First-principles data

Compound  Space group  Case  Method  Remark  Substitution energy [eV]
CdHg2Zn3S6  P3m1  B substituting for Zn (site 2 of 3), 1 in 9  optB88-vdW  doubtful: it includes the strain energy of another functional's geometry  2.75
BaZn3P3  Pm-3n  In_{Zn} defect, 1 of 12 replaced  r2SCAN+SOC  doubtful: it includes the strain energy of another functional's geometry  0.26
Y5Pd4In  P4/mmm  La substituting for Y (14-fold site), 1 in 20  DFT-HSE06  -  0.35
InGa2Al3P6  P1  Ge_{Ga} defect, 1 of 6 replaced  DFT-HSE06  doubtful: it includes the strain energy of another functional's geometry  2.07
A15 Mo3Pt  -  Ga_{Pt} defect, 1 of 8 replaced  PET-OMAD-S (machine-learned potential)  -  -0.27
Ca3Mg2Ag  P4/mmm  In substituting for Mg, 1 in 8  r2SCAN+rVV10  -  -1.07
A15 V3Au  -  Ga_{V} defect, 1 of 24 replaced  DFT-PBEsol  -  -0.28
ilmenite LiNbO3  -  Pd_{Li} defect, 1 of 8 replaced  DFT-PBEsol  -  5.06
InGaZnO4  R3m  Bi_{In} defect, 1 of 4 replaced  r2SCAN+rVV10  -  2.21
CaPd2NiGa4  R-3m  Co_{Pd} defect, 1 of 8 replaced  DFT-HSE06  -  1.74
Y4Ge7  P21  Sb_{Ge} defect (site 2 of 7), 1 of 28 replaced  MACE-MPA-0 (machine-learned potential)  doubtful: the cells may differ in a second way, such as a distortion that only some of them made, so their differences needn't come from the stated change  0.20
NiAs-type SnCu  P63/mmc  As substituting for Cu, 1 in 16  optB88-vdW  doubtful: it includes the strain energy of another functional's geometry  0.41
Ag2TlAlS4  I-4  Pb_{Ag} defect (site 1 of 2), 1 of 8 replaced  DFT-r2SCAN  -  0.45
Sc2GeSe4  I41/amd  Al substituting for Ge, 1 in 4  DFT-HSE06  doubtful: it includes the strain energy of another functional's geometry  -1.08
ordered SrPd2P0.5Sb1.5  P-4m2  As_{P} defect, 1 of 4 replaced  DFT-HSE06  -  -0.42
AuAgIn4  P4/mmm  Pt substituting for Ag, 1 in 4  DFT-PBEsol  -  -1.33